DFT results

An O atom (bonded to 1 In and 3 Zn; 3.88 Å from the defect) at interstitial H (charge -1; as a hydroxyl; nearest metals Zn at 2.6 Å, Zn at 2.6 Å, In at 2.7 Å, In at 2.7 Å and Zn at 3.0 Å) in amorphous InZnO_x (In/Zn = 1/1) was studied in LAK on r2SCAN geometries (remark: such values missed their lab check; a learned potential made the glass; it may ionize in a larger cell; metals trap two of the electrons, and in HSE06 such forms are almost never as stable as charge +1; includes a lasting rearrangement of the glass), where its C_Q(¹⁷O) equals -1.74 MHz.
a single Sb adatom at a close-packed step of Nb(110) was studied in RPBE (remark: the slab's magnetism may be an artefact), where its energy at the lower step edge relative to the terrace equals -0.762 eV.
Within harmonic transition-state theory on RPBE//rev-vdW-DF2, the step HCOOH* → HCO* + OH* on the (10-15) surface of ruthenium precovered with 1.8 (EtCp) per nm² (1.69 nm² surface supercell) (remark: an adsorbed state may be short-lived) is found to have a log₁₀ of the forward rate constant k_f (s⁻¹) at 200 °C of 7.4, a log₁₀ of the forward rate constant k_f (s⁻¹) at 300 °C of 8.4 and a log₁₀ of the forward rate constant k_f (s⁻¹) at 400 °C of 9.1.
the transition state for diffusion of H into the Al-terminated γ-TiAl(110) surface (indices of the four-atom cell, the most weakly bound atom of an adsorbed layer of 10.2 H atoms/nm² (7 per cell), with the others left on the surface, between its most stable site up to 2.15 Å deep and that 2.15 to 5 Å deep) was studied in rev-vdW-DF2, where its height of H relative to the top atomic plane of the clean surface equals -4.69 angstrom, its distance between H and the closest Al atom equals 1.71 angstrom, its distance between H and the closest Ti atom equals 1.73 angstrom, its minimum separation between this H and the remaining H adatoms equals 4.78 angstrom and its q_Bader(H) equals -0.88 e.
An O atom (neighbours Zn at 1.91 Å (which has 3 O), Ga at 1.93 Å (4 O), Zn at 2.12 Å (4 O), In at 2.26 Å (5 O); 2.48 Å from the defect) at an O vacancy (charge +2; the missing O was bonded to 2 In and 1 Zn; nearest metals In at 2.2 Å, In at 2.4 Å, Zn at 2.6 Å, Zn at 3.7 Å and Zn at 3.7 Å) in InGaZnO₄ in a low-density amorphous state at 5.53 g/cm³ (broadened by 1 eV, energy scale aligned to the experimental peak of ZnO) was studied in r2SCAN with a full core hole (remark: not checked against measurements; a learned potential made the glass), where its O K-edge XANES peak height (absolute cross section, peak 1 of 2) equals 1.38 Mb and its X-ray absorption cross-section σ at the 2nd of 2 O K-edge peaks equals 0.74 Mb.
Within HSE06 hybrid DFT, a near-interface Si vacancy in Al₂O₃/Si(001) (8.6 Å into the Si from interface 2, the lower (001) face of Si against Al2O3, at a site bonded to 4 Si, Fermi level at the VBM of Si, against Si) (remark: one site in one model; a nearby site is lower; a lower state of another sort isn't counted; not converged with the cell's size; not checked against measurements) is found to have a formation energy, charge state -2 of 5.83 eV.
Within HSE06 ΔSCF, an O atom (bonded to 2 Si at 1.60 to 1.67 Å with an angle of 119°; 4.6 Å from the defect's centre; 1.8 Å into the amorphous SiO2 from the interface) at an O vacancy with 2 La in place of Hf and Zr beside it (charge 0; 0.8 Å into the orthorhombic Hf0.5Zr0.5O2 from the interface) in a stack of orthorhombic Hf0.5Zr0.5O2(100) on amorphous SiO2 (remark: atoms' shifts narrowly missed their lab check; one small model of the interface; the alloy is an ordered stand-in; includes a wider rearrangement of the stack; atoms move off their sites) is found to have an O 1s binding energy shift with respect to the same atom without the defect of 2.38 eV.
Within DD-PBE0 on HSE06 geometries, nitrogen replacing oxygen paired with zinc replacing tin (N_O–Zn_Sn) in rutile SnO₂ (charge +2, spin 1/2, about C1 symmetry, nucleus: Sn with 6 O at 2.03 to 2.21 Å, 3.06 Å from the atom with the most spin) is found to have a Voronoi atomic spin population ρ of 0.009 electrons.
a free-standing (111) film of 5 cation layers cut from polar orthorhombic (Pca21) Hf0.5Zr0.5O2 (polar axis c, Hf and Zr in alternate planes, with 4 × (O replaced by 2 F) on each face per 45 Å² cell) was studied in LDA on r2SCAN+rVV10 geometries (remark: not checked against measurements), where its difference in vacuum energy level, positively poled face minus negatively poled face equals -0.45 eV.
Within LAK on r2SCAN geometries, BP (F-43m) with 3.12% of the P atoms replaced by C (1.3×10²¹ cm⁻³) (regularly spaced neutral dopants, constrained to the pristine r2SCAN cell, no SO coupling) (remark: the same calculation in HSE06 missed its lab check) is found to have an optical effective mass of the undoped host at the same hole concentration in the rigid-band approximation of 0.419 m_e and an unscreened plasmon energy of the undoped host at matched hole density in the rigid-band approximation (RBA) of 2.10 eV.
Within r2SCAN meta-GGA, F trapped at a vacancy of Al in Ti2AlN in P63/mmc (F next to 3 Ti) is found to have a ħω_min of the three F normal modes (frozen host) of 42 meV, an intermediate ħω of the three localized F modes in a rigid host lattice of 42 meV and a highest vibrational mode energy ħω of F (host atoms fixed) of 46 meV.
Within LAK on r2SCAN geometries, an In atom (neighbours O at 2.04, 2.10, 2.13, 2.16 and 2.23 Å; nearest metal In at 3.04 Å; 4.28 Å from the defect) at an O vacancy (charge +1; the missing O was bonded to 2 In, 1 Ga and 1 Zn; nearest metals Ga at 2.2 Å, Zn at 2.2 Å, In at 2.4 Å, In at 2.7 Å and In at 3.2 Å) in amorphous InGaZnO_x (In/Ga/Zn molar ratio 2/1/1) (remark: a learned potential made the glass; this form is never the stable one in HSE06) is found to have a s contribution to the local spin moment in the PAW sphere of 0.001 electrons, an atomic p spin population (PAW sphere) of 0.000 electrons and a l = 2 spin population in the atom's PAW augmentation sphere of 0.000 electrons.
An O atom (bonded to 2 In and 2 Zn; to 1 In and 3 Zn without the defect; 2.81 Å from the defect) at an O vacancy (charge 0; the missing O was bonded to 1 In and 2 Zn; nearest metals In at 1.3 Å, Zn at 1.7 Å, Zn at 2.7 Å, Zn at 2.8 Å and Zn at 3.2 Å) in amorphous InGaZnO_x (In/Ga/Zn molar ratio 5/1/6) was studied in HSE06 on r2SCAN geometries (remark: such values missed their lab check; a learned potential made the glass; includes a lasting rearrangement of the glass), where its C_Q(¹⁷O) equals -1.49 MHz.
P replacing Si at a (101) twin boundary in NiSi (MnP-type) (boundary loaded with 1.98 solute atoms per nm²) was studied in LAK + Landauer transport (remark: the same calculation in r2SCAN missed its lab check on pure metals' clean boundaries; a lower structure may exist; may not be converged), where its change in specific resistance relative to the clean grain boundary equals -0.090 fΩ m², its area-specific resistance equals 1.67 fΩ m², its mean electron reflection probability equals 50.8 % and its G/A (Landauer) equals 0.3046 ×10¹⁵ S/m².
Within HSE06 hybrid DFT, a Si vacancy near the interface of SiO2 on 4H-SiC(1-100) (5.6 Å into the 4H-SiC from interface 2, at a site bonded to 4 C) (remark: one site in one model) is found to have a total spin magnetic moment (q = -2) of 2 Bohr magnetons, a shortest C–C internuclear distance across the vacancy with defect charge q = -2 of 3.29 angstrom and a max. Hirshfeld spin per atom (C, q = -2) of 0.55 Bohr magnetons.
An O atom (bonded to 3 Ga; 2.89 Å from the defect) at an O vacancy (charge +2; the missing O was bonded to 3 Ga; nearest metals Ga at 2.3 Å, Ga at 2.3 Å, Ga at 2.5 Å, Ga at 3.1 Å and Ga at 3.1 Å) in am-Ga₂O₃ was studied in r2SCAN meta-GGA (remark: such values missed their lab check; a learned potential made the glass), where its C_Q(¹⁷O) equals 5.73 MHz and its quadrupolar asymmetry equals 0.51.
Vacancy-mediated scandium diffusion in RuSi in #221 (Si-site substitutional–vacancy pair, vacancy also on the Si site) was studied in PBEsol on r2SCAN geometries (remark: not checked against measurements; activation energies built on it missed their lab check), where its 3D migration barrier equals 3.31 eV and its energy of the highest solute–vacancy exchange transition state above the lowest-energy solute–vacancy pair equals 3.31 eV.
A Ga atom (with a share of the trapped electrons; neighbours O at 1.90, 1.97, 1.97 and 2.00 Å; nearest metal Ga at 2.91 Å; 1.83 Å from the defect) at an O vacancy (charge 0; the missing O was bonded to 1 In and 2 Ga; nearest metals In at 1.6 Å, Ga at 1.8 Å, Ga at 2.1 Å, In at 2.9 Å and In at 3.6 Å) in amorphous InGaZnO_x (In/Ga/Zn molar ratio 2/3/1) was studied in HSE06 ΔSCF on r2SCAN geometries (remark: not checked against measurements; a learned potential made the glass), where its Ga 2p chemical shift in binding energy, referenced to the average of all Ga sites in the defect-free film equals -0.39 eV.
Within GGA-PBEsol, interstitial Cl in Si2N2O in Cmc21 (in the lowest form on its migration path) (remark: not checked against measurements) is found to have a lowest of the three principal elastic dipole components, charge +1, Fermi level pinned to the VBM (positive = lattice dilation) of 2.3 eV, an intermediate principal value of the force dipole tensor (elastic dipole, positive for dilation of the crystal) in the +1 charge state, E_F at the valence band top of 4.5 eV and a highest elastic dipole principal value for the defect with charge +1, Fermi level at the top of the valence band (expansion positive) of 5.4 eV.
a regular Hf-O bond near the boundary between an amorphous HfO₂ layer and its amorphous SiO₂ underlayer (model 2) (0.9 Å into the amorphous HfO2 from interface 1, total charge 0, reaction: among the atoms of Hf-O + H2, a step that breaks Hf-O and H-H and forms Hf-O, Hf-H, Hf-O and O-H) was studied in HSE06 + transition-state theory with a kT/h prefactor (remark: one path at one site in one model; a more direct path may be much lower; may include a change elsewhere in the stack; the end differs between HSE06 and r2SCAN; not checked against measurements), where its log10(k_reverse [s⁻¹]) at 125 °C, incl. ZPE equals 6.7 and its log10(k_reverse [s⁻¹]) at 400 °C, incl. ZPE equals 9.5.
A Ga atom (bonded to 5 O at 1.87 to 2.07 Å; bonded to the added O; 2.9 Å into the amorphous InGaZnO4 from the interface) at interstitial O (charge -2; 4.4 Å into the amorphous InGaZnO4 from the interface) in a stack of SiO₂ on InGaZnO₄ (both amorphous) was studied in HSE06 ΔSCF (remark: atoms' shifts narrowly missed their lab check; one small model of the interface; atoms move off their sites), where its core-level shift (CLS) of Ga 2p from its mean binding energy inside the pristine (defect-free) amorphous InGaZnO₄ equals -0.98 eV.
Within transition-state theory on r2SCAN+rVV10, the reaction Si-O + HBr → Si-Br + H-O of one molecule with one Si-O bond in Hf₂Si₂O₅N₂ in non-crystalline form (at one 1.6 Å bond picked for a low transition state and for a low product, with the attacked Si bonded to 3 O and 1 N, and the leaving O to 1 Si and 1 Hf at an angle of 137° to the bond) (remark: not checked against measurements; a learned potential made the glass; other bonds change too; may be several orders of magnitude too high; the search is unsure in glasses with a metal; the highest of 2 saddles; includes the molecule's move from another atom, where it may react more easily; rough, as the saddle's unstable mode wasn't resolved; the attacked bond doesn't fully break; no tunnelling or back reaction) is found to have a base-10 logarithm of the unimolecular rate constant in s⁻¹ for reaction of the pre-reactive complex at 25 °C of 4.6.
Within PBEsol + Kubo-Greenwood, copper atoms randomly occupying hafnium lattice sites in HfN in #225 (2.9 defects per 100 lattice sites, i.e. 6% of the Hf sublattice, static lattice, directionally averaged) (remark: over 15% unsure, as the sampled cells differ) is found to have an electrical resistivity in the T → 0 limit of 14.6 μΩ cm and a residual electrical resistivity normalized by defect concentration of 5.1 μΩ cm per % of sites.
Within r2SCAN meta-GGA, interstitial O in amorphous In-Ga oxide (In:Ga = 1:1) (at a site where it rests at charge 0 as a peroxide ion, with O bonded to Ga at 1.94 Å, In at 2.27 Å, and O bonded to Ga at 1.89 Å, Ga at 2.07 Å) (remark: a learned potential made the glass; not checked against measurements, and a related check on crystals missed; one site in one model) is found to have a trap level E_t − E_v (2−/0) of 1.11 eV.